Simulation summary

GaInAs2 on Ga3InAs4 at −1% strain, cation first, with Si–Si pairs | VASP (LAK) (remark: positive if it keeps its carrier in the second material) | VB offset: 0.377 eV | CBO: -0.563 eV
cation-first MgCdSe<sub>2</sub>/In<sub>4</sub>PAs<sub>3</sub> interface with In<sub>4</sub>PAs<sub>3</sub> under +0.5% strain | Our DFT code (PBE) (remark: positive if it keeps its carrier in the second material) | VB offset: 1.29 eV
SiGe/Si with Ga–Sb pairs at +1.5% strain | VASP (PBE) (remark: positive if it keeps its carrier in the second material) | VB offset: 0.263 eV | CBO: -0.267 eV
Si<sub>3</sub>Ge<sub>5</sub>-on-Ge heterostructure at a strain of −0.1% | VASP (LAK) (remark: positive if it keeps its carrier in the second material) | VB offset: 0.197 eV | CBO: -0.145 eV
cation-first Ga<sub>3</sub>InAs<sub>2</sub>Sb<sub>2</sub>/InAs interface with InAs under −1.2% strain | HSE06 with PBE spin-orbit shift and PBE potential alignment (remark: positive if it keeps its carrier in the second material) | VB offset: -0.323 eV | CBO: 0.199 eV
cation-first GaInPSb/InAs interface with InAs under −1.5% strain | VASP (PBE) (remark: positive if it keeps its carrier in the second material) | VB offset: -0.233 eV | CBO: 0.328 eV
AlIn3As2Sb2 on InAs at −0.5% strain, cation first | VASP (PBE) (remark: positive if it keeps its carrier in the second material) | VB offset: -0.257 eV | CBO: 0.580 eV
AlGaP<sub>2</sub>/Ge with a cation-terminated interface at −1% strain | VASP (PBE) (remark: positive if it keeps its carrier in the second material) | VB offset: 1.36 eV | CBO: -0.0838 eV
cation-first AlInAsSb/AlGa<sub>3</sub>Sb<sub>4</sub> interface with AlGa<sub>3</sub>Sb<sub>4</sub> under +0% strain | VASP (PBE) (remark: positive if it keeps its carrier in the second material) | VB offset: 0.259 eV | CBO: -0.325 eV
cation-first InP/GaInAs<sub>2</sub> interface with GaInAs<sub>2</sub> under +2% strain | VASP (PBE) (remark: positive if it keeps its carrier in the second material) | VB offset: 0.377 eV | CBO: 0.453 eV
cation-first AlSb/Ga<sub>3</sub>InSb<sub>4</sub> interface with Ga<sub>3</sub>InSb<sub>4</sub> under +0.9% strain | Our DFT code (r²SCAN) (remark: positive if it keeps its carrier in the second material) | VB offset: 0.332 eV | CBO: 0.863 eV
cation-first GaIn<sub>3</sub>As<sub>2</sub>Sb<sub>2</sub>/InAs interface with InAs under +0% strain | VASP (PBE) (remark: positive if it keeps its carrier in the second material) | VB offset: -0.343 eV | CBO: 0.142 eV
cation-first Al<sub>2</sub>Ga<sub>2</sub>PSb<sub>3</sub>/Ga<sub>3</sub>InAs<sub>4</sub> interface with Ga<sub>3</sub>InAs<sub>4</sub> under +1% strain | Our DFT code (PBE) (remark: positive if it keeps its carrier in the second material) | VB offset: -0.313 eV | CBO: 0.384 eV
GaP strained by +2.5% and capped with Al<sub>3</sub>GaP<sub>4</sub>, anion layer first | VASP (LAK) (remark: positive if it keeps its carrier in the second material) | VB offset: 0.479 eV | CBO: -0.159 eV
InAs on AlGa3Sb4 at +0.25% strain, cation first | HSE06 with PBE spin-orbit shift and PBE potential alignment (remark: positive if it keeps its carrier in the second material) | VB offset: 0.419 eV | CBO: -1.02 eV
cation-initiated GaInPSb-on-InAs heterostructure containing P–Ga atom pairs, with the substrate under −0.8% strain | HSE06 with PBE spin-orbit shift and PBE potential alignment (remark: positive if it keeps its carrier in the second material) | VB offset: -0.307 eV | CBO: 0.307 eV